SiH2Cl adsorbed on Ni-terminated δ-Ni2Si(100) (axes b < a < c); r2SCAN+rVV10//rev-vdW-DF2 (remark: the same calculation in rev-vdW-DF2 missed its lab check); formation energy w.r.t. SiH₄(g) + HCl(g) + H₂(g) -3.06 eV
N_O in amorphous In-Ga-Zn-O (In:Ga:Zn = 5:1:6), at an O site originally bonded to Zn at 1.94 Å, Zn at 1.97 Å, Zn at 2.03 Å, In at 2.10 Å, Fermi level at the conduction band minimum, against ½N2 and ½O2; HISS (remark: a learned potential made the glass; not checked against measurements, and a related check on crystals missed; one site in one model); defect formation energy E^f[X^q] for q = +1 6.06 eV; defect formation energy E^f[X^q] for q = -1 4.32 eV
Rh(CH₃C(CH₂)CH₃)(PF₃)₂ adsorbed on RhAl(110) terminated by both Al and Rh atoms; rev-vdW-DF2 (remark: this method missed its lab check; a bond is so stretched that an adsorbate may be little more than its pieces; some starts fell apart, so it may be short-lived); formation energy relative to Rh(s), CH₄(g), HF(g), PH₃(g) and H₂(g) -2.44 eV
interstitial N₂ molecule in 1:3:2 amorphous In-Ga-Zn oxide (ratio In:Ga:Zn), at a site beside a void where it rests at charge 0 as an N2 molecule, with N bonded to no metal, and N bonded to no metal, Fermi level at the conduction band minimum, against N2 gas; HSE06 (relaxed in HSE06) (remark: a learned potential made the glass; not checked against measurements; without dispersion; one site in one model); defect formation energy E^f[X^q] for q = 0 1.03 eV
CH3C(C)CHCC adsorbed on Ru(0001); optB88-vdW//rev-vdW-DF2 (remark: the same calculation in rev-vdW-DF2 missed its lab check); formation energy w.r.t. CH₄(g) + H₂(g) 5.65 eV
self-localized holes in the peroxide configuration (q = +2) in an amorphous Ga-Zn-O network with 1 Ga to every 1 Zn, on atoms within a few Å of an O site at the top of the valence band, originally bonded to Zn at 1.89 Å, Zn at 1.90 Å, Zn at 1.91 Å, Fermi level at the conduction band minimum, against the perfect film; HSE06 (relaxed in HSE06) (remark: a learned potential made the glass; not checked against measurements, and a related check on crystals missed; one site in one model); defect formation energy E^f[X^q] for q = +2 4.85 eV
oxygen interstitial in melt-quenched amorphous InGaZnO₄ (3 K/ps), at a site where it rests at charge 0 as a peroxide ion, with O bonded to Ga at 2.04 Å, Zn at 2.13 Å, In at 2.27 Å, and O bonded to In at 2.16 Å, In at 2.20 Å, Fermi level at the conduction band minimum, against ½O2; HSE06 (relaxed in HSE06) (remark: a learned potential made the glass; not checked against measurements, and a related check on crystals missed; one site in one model); defect formation energy E^f[X^q] for q = -1 0.43 eV; defect formation energy E^f[X^q] for q = -2 -0.93 eV
Mo(110) with adsorbed CH₃CHC; rev-vdW-DF2 (remark: this method missed its lab check; some starts fell apart, so it may be short-lived); formation energy w.r.t. CH₄(g) + H₂(g) 1.76 eV
AlH₃Cl(ads) on Al₃Ta(110) with Al termination; rev-vdW-DF2 (remark: this method missed its lab check); E_form (ref. Al(s), HCl(g), H₂(g)) -2.35 eV
W(CH₃NCH₂)(N(CH₃)₂) adsorbate on W(110); rev-vdW-DF2 (remark: this method missed its lab check); formation energy (reference phases: W(s), CH₄(g), NH₃(g), H₂(g)) 1.53 eV
Ir(111) with adsorbed CH₂; rev-vdW-DF2 (remark: this method missed its lab check; some starts fell apart, so it may be short-lived); formation energy w.r.t. CH₄(g) + H₂(g) 0.65 eV
H2O impurity (one molecule, intact or as two OH) in amorphous 3:1:2 In-Ga-Zn oxide, at a site beside a void where it rests at charge 0 as two hydroxyls, with O bonded to Zn at 1.97 Å, Zn at 2.04 Å, In at 2.34 Å, and O bonded to Zn at 1.95 Å, Zn at 2.16 Å, In at 2.28 Å, Fermi level at the conduction band minimum, against water vapour; HSE06 (relaxed in HSE06) (remark: a learned potential made the glass; not checked against measurements, and a related check on crystals missed; without dispersion; one site in one model); defect formation energy E^f[X^q] for q = 0 -0.34 eV
atomic H adsorbed on Rh(111) precovered with 4.0 NH per nm², 1.01 nm² cell; r2SCAN+rVV10//rev-vdW-DF2 (remark: the same calculation in rev-vdW-DF2 missed its lab check on clean surfaces; the slab's lower magnetic state isn't used); energy of formation from H₂(g) -0.57 eV; shift in adsorption energy vs. the clean surface (positive if weaker) 0.07 eV
N on O's site in amorphous In-Ga-Zn oxide (In:Ga:Zn = 2:1:2), at an O site originally bonded to Ga at 1.82 Å, Ga at 1.85 Å, Zn at 1.98 Å, Fermi level at the conduction band minimum, against ½N2 and ½O2; DFT (r2SCAN) (remark: a learned potential made the glass; not checked against measurements, and a related check on crystals missed; one site in one model); defect formation energy E^f[X^q] for q = +1 5.23 eV; defect formation energy E^f[X^q] for q = -1 4.24 eV
extra H atom at an interstitial site near the amorphous Al₂O₃/amorphous SiO₂ interface, 4.9 Å into the amorphous Al2O3 from interface 2, bonded to 1 O at charge +1, bonded to 2 Al at charge -1, Fermi level at the VBM of amorphous Al2O3, against H2 molecules; HISS (remark: one site in one model; includes a wider rearrangement of the stack; not converged with the cell's size; not checked against measurements); E^f (q = -1) 4.88 eV
SiHBr2 adsorbed on Sc/Si-terminated ScSi(010) (axes c < a < b); optB88-vdW//rev-vdW-DF2 (remark: the same calculation in rev-vdW-DF2 missed its lab check; the program warned about an electronic state; an adsorbate has partly split; some starts fell apart, so it may be short-lived); formation energy w.r.t. HBr(g) + SiH₄(g) + H₂(g) -3.80 eV